Calculated properties

We ran DFT (LDA) on SSe3SiSn2 (space group Cc) (remark: doubtful: it includes the strain energy of another functional's geometry) and found that its energy per atom referenced to the Cm-ordered phase with 56% unlike pairs is -17.53 meV atom⁻¹.